Computed values

Calculations on LaSnF7 (P21) with r²SCAN yield a shortest Sn–F bond length of 1.96 Å and a shortest La–F bond length of 2.31 Å.
Calculations on lanthanum copper silicide (La3Cu2Si4) (C2/m) with r²SCAN yield a La 5d projected DOS at the Fermi level (states/eV per La atom) of 0.56, a La 4f projected DOS at the Fermi level (states/eV per La atom) of 0.091, a Cu 3d projected DOS at the Fermi level (states/eV per Cu atom) of 0.11 and a Si 3p projected DOS at the Fermi level (states/eV per Si atom) of 0.29.